Calculated properties

r²SCAN predicts that an O atom (bonded to 4 Zn; 2.89 Å from the defect) at an O vacancy with one H 3.5 Å away (charge -1; as H on metal; the missing O was bonded to 1 In and 3 Zn; the metals nearest to the vacant site are In at 1.6 Å, Zn at 1.9 Å, Zn at 2.6 Å, Zn at 2.6 Å and Zn at 3.0 Å) in In-Zn-O in the amorphous phase (In:Zn at. ratio 1:5) (remark: such values missed their lab check; a learned potential made the glass; metals trap two of the electrons, and in HSE06 such forms are almost never as stable as charge +1; includes a lasting rearrangement of the glass) has an oxygen-17 quadrupolar coupling C_Q of -2.23 MHz and a quadrupolar asymmetry of 0.21.
HSE06 on r²SCAN geometries predicts that an O atom (neighbours In at 2.07 Å (which has 6 O), In at 2.10 Å (4 O), In at 2.11 Å (5 O); 2.62 Å from the defect) at an O vacancy holding one H (charge -1; as H on metal; the missing O was bonded to 4 In; nearest metals In at 1.7 Å, In at 2.3 Å, In at 2.4 Å, In at 2.7 Å and In at 3.2 Å) in In-Ga-O in the amorphous phase (In:Ga at. ratio 3:1) (remark: such values missed their lab check; a learned potential made the glass; it may ionize in a larger cell; metals trap two of the electrons, and in HSE06 such forms are almost never as stable as charge +1) has an oxygen-17 quadrupolar coupling C_Q of 4.47 MHz and a quadrupolar asymmetry of 0.58.